Computed values

zirconium disulfide, neutral Vac_S in a sheet, in-plane biaxial strain ε = -0.75%, 36-atom cell, S-rich limit / MACE-MPA-0 (machine-learned potential) / defect formation enthalpy ΔHf 2.07 eV
ErRuNiSi2 in I-4m2 / DFT (PBE) / density of states within about 0.2 eV of the Fermi energy 1.063 states/eV per atom / near-EF spin polarization -58.96 % / largest local magnetic moment (spin contribution) 2.565 Bohr magnetons
BiSbSe2Te in No. 160, atomically thin sheet, 1 layer thick / DFT-LDA / electron affinity (EA) 5.00 eV
MgScSe2I in I-4m2 / MACE-MPA-0 (machine-learned potential) / C44 11.80 GPa / Poisson's ratio (Hill) 0.346 / longitudinal acoustic velocity (polycrystalline average) 3.748 km s⁻¹ / transverse wave speed cT in a polycrystalline solid 1.817 km s⁻¹ / θD from the mean sound velocity 195.0 K